Q: What does r²SCAN give for InSc4GaN6 [Cmmm, no. 65]?
A: The lattice constant a is 4.497 Å, the lattice constant b is 13.45 Å, the lattice constant c is 4.493 Å, the density is 5.479 g/cm³, the mean distance to the nearest neighbour is 2.202 Å and the mean distance from In to its 6 nearest neighbours is 2.269 Å.